formula; symmetry; system; functional; remark; result
monoclinic HfO2; No. 14; V(O) center, on O bonded to 3 Hf at 2.08 Å on average, magnetization 0 μB per cell at charge +2 and 1 μB per cell at charge +1; hybrid DFT (HSE06); such barriers missed their lab check, and real ones can be far lower; "classical electron capture barrier at charge +2 from the configuration coordinate diagram 0.16 eV; non-radiative electron-capture barrier by Marcus theory, starting from charge state +2 0.13 eV"
β-Si3N4; -; Ti(Si) center, total magnetic moment 0 μB for q = 0 and 1 μB for q = -1; hybrid DFT (HSE06); such barriers missed their lab check, and real ones can be far lower; "classical electron capture barrier at charge 0 from the configuration coordinate diagram 0.76 eV; non-radiative electron-capture barrier by Marcus theory, starting from charge state 0 0.65 eV"
alpha-quartz SiO2; P3221; As on O's site, net spin 0 μB at charge +1 and 1 μB at charge 0; DFT (r2SCAN); "the spin is unsure; a lower state was found; from an extrapolated curve; such barriers missed their lab check, and real ones can be far lower"; classical electron capture barrier at charge +1 from the configuration coordinate diagram 2.32 eV
c-In2O3; -; V(In) center, on In bonded to 6 O at 2.19 Å on average, magnetization 2 μB per cell at charge +1 and 1 μB per cell at charge 0; DFT (r2SCAN); "the same atoms are lower as another defect; such barriers missed their lab check, and real ones can be far lower"; "classical electron capture barrier at charge +1 from the configuration coordinate diagram 0.48 eV; non-radiative electron-capture barrier by Marcus theory, starting from charge state +1 0.58 eV"
c-Si; -; H(i) center, N↑ − N↓ equivalent to 1 μB at q = 0 and 0 μB at q = -1, higher-lying local minimum at q = 0; DFT (r2SCAN); "one charge is never the lowest (negative U); such barriers missed their lab check, and real ones can be far lower"; "classical electron capture barrier at charge 0 from the configuration coordinate diagram 0.31 eV; non-radiative electron-capture barrier by Marcus theory, starting from charge state 0 0.25 eV; non-radiative hole-capture barrier by Marcus theory, starting from charge state -1 0.05 eV"
4H-SiC; -; vanadium atom occupying a Si lattice site, k configuration on the Si sublattice, M(q = +1) = 0 μ_B, M(q = 0) = 1 μ_B; DD-r²SCAN; such barriers missed their lab check, and real ones can be far lower; "classical barrier for hole capture at charge state 0 (configuration-coordinate diagram) 0.54 eV; non-radiative hole-capture barrier by Marcus theory, starting from charge state 0 0.49 eV"
indium gallium zinc oxide (InGaZnO4); No. 10; Ag(Ga) center, ordered cations, spin moment of 1 μB in the -1 charge state and 0 μB in the -2 charge state; hybrid DFT (HSE06); such barriers missed their lab check, and real ones can be far lower; "classical electron capture barrier at charge -1 from the configuration coordinate diagram 0.16 eV; non-radiative electron-capture barrier by Marcus theory, starting from charge state -1 0.16 eV; non-radiative hole-capture barrier by Marcus theory, starting from charge state -2 0.47 eV"
monoclinic ZrO2; No. 14; Li(Zr) center, total magnetic moment 1 μB for q = 0 and 0 μB for q = -1; HISS; such barriers missed their lab check, and real ones can be far lower; "classical electron capture barrier at charge 0 from the configuration coordinate diagram 0.98 eV; non-radiative electron-capture barrier by Marcus theory, starting from charge state 0 0.79 eV"
α-GaN; -; As(Ga) center, total magnetic moment 1 μB for q = +1 and 0 μB for q = 0; DFT (r2SCAN); "one charge is never the lowest (negative U); one vibration describes it poorly; such barriers missed their lab check, and real ones can be far lower"; classical electron capture barrier at charge +1 from the configuration coordinate diagram 0.07 eV